First-principles data

We ran r²SCAN on GeTe [R3m] (polar rhombohedral structure, in compression along [0001], other stresses relaxed) (remark: past the first instability in r2SCAN) and found that its lowest phonon frequency (over a small supercell's wavevectors without the translations, negative if imaginary, at 8% compressive strain) is 0.31 THz, its lowest phonon frequency (over a small supercell's wavevectors without the translations, negative if imaginary, at 12% compressive strain) is -2.58 THz, its lowest phonon frequency (over a small supercell's wavevectors without the translations, negative if imaginary, at 20% compressive strain) is -3.20 THz and its lowest phonon frequency (over a small supercell's wavevectors without the translations, negative if imaginary, at 30% compressive strain) is -3.32 THz.